Calculated properties

| compound | theory | remark | result |
|---|---|---|---|
| the gas-phase silylation Ti(CH3)Cl3 + SiH4 → Ti(SiH3)Cl3 + CH4 | PBE0-D3(BJ)//ωB97X-D3(BJ) | not checked against measurements | activation enthalpy at 298 K relative to the separated reactants on the singlet surface 100.1 kJ/mol |
| gas-phase reaction Zr(OMe)4 + H2S → Zr(OMe)3(SH) + MeOH | r2SCAN-D4//PBE0-D3(BJ) | not checked against measurements; the saddle lies below the separated products; the barrier from the reactants' complex may be much higher | HTS − ΣH(separated reactants) at 298 K, one step -2.5 kJ/mol |
| gas-phase reaction SbH2(NH2) → SbH + NH3 | PBE0-D3(BJ) | not checked against measurements; the products need a change of spin | single-step enthalpy barrier at 298 K 181.0 kJ/mol; entropy change from reactants to transition state at 298 K and 1 bar, one step 2 J/(mol K) |
| gas-phase reaction PdCp(allyl) + HF → PdCpF + propene | r2SCAN-D4//PBE0-D3(BJ) | not checked against measurements; the saddle lies below the separated products; the products need a change of spin; the barrier from the reactants' complex may be much higher | HTS − ΣH(separated reactants) at 298 K, one step 58.3 kJ/mol |